Simulation summary

Q: What does PBEsol give for Rb2TeCl3Br3 (R3m) (+4.5% uniaxial strain along [11-20])?
A: The theoretical lowest direct band-gap energy E_dir is 2.384 eV.

Q: What does HSEsol give for ordered Ge0.5Sn0.5O2 (P63mc, #186) (at the lattice parameters of GeTiO4)?
A: The theoretical lowest direct band-gap energy E_dir is 5.022 eV.

Task: estimate the GW (G₀W₀@PBE) result for zinc-blende GaAs (F-43m) (+1.5% shear strain between [110] and [001]).
Answer: theoretical lowest direct band-gap energy E_dir 0.926 eV
As measured, unstrained GaAs (zincblende, F-43m) has a band gap of 1.43 eV.

Task: estimate the HSE06 result for an atomically thin sheet of ordered AlSe0.5S0.5.
Answer: theoretical lowest direct band-gap energy E_dir 3.515 eV